| crystal | functional | shortest distance across the interface [Å] | interface dipole potential step ΔV [eV] |
|---|---|---|---|
| I4/mmm In(101) on P-3m1 La2O3(0001) | r²SCAN+rVV10 | 2.36 | 0.78 |
| tetragonal RuO<sub>2</sub>(110) on top of tetragonal Ba<sub>2</sub>OTe(001) | r²SCAN+rVV10 | 2.45 | 1.84 |
| TaN(10-10) (P-6m2) on top of tetragonal Ca<sub>4</sub>P<sub>2</sub>O(001) | r²SCAN+rVV10 | 2.43 | 2.78 |
| hexagonal YSi<sub>2</sub>(11-20) on top of orthorhombic YF<sub>3</sub>(101) | r²SCAN+rVV10 | 2.26 | 0.55 |
| cubic Pd(100) on top of cubic Y<sub>3</sub>Al<sub>5</sub>O<sub>12</sub>(100) | r²SCAN+rVV10 | 2.03 | 0.83 |
| tetragonal Zr<sub>5</sub>Te<sub>4</sub>(110) on top of cubic GaAs(110) | r²SCAN+rVV10 | 2.75 | -0.90 |
| cubic Mo(110) on top of cubic SrTiO<sub>3</sub>(110) | r²SCAN+rVV10 | 2.03 | 0.66 |
| R-3m Sb(0001) on P-3m1 Ge2Sb2Te5(0001) | r²SCAN+rVV10 | 3.57 | -0.14 |
| cubic YSb(100) on top of hexagonal SrCuAs(10-10) | r²SCAN+rVV10 | 2.68 | 0.41 |
| orthorhombic Ru<sub>5</sub>Si<sub>3</sub>(110) on top of orthorhombic V<sub>2</sub>MoO<sub>8</sub>(010) | r²SCAN+rVV10 | 1.71 | -1.27 |
| hexagonal Cd(0001) on top of cubic ZrO<sub>2</sub>(111) | r²SCAN+rVV10 | 2.50 | 0.36 |
| hexagonal CoSn(10-10) on top of trigonal ZrS<sub>2</sub>(0001) | r²SCAN+rVV10 | 2.17 | -0.98 |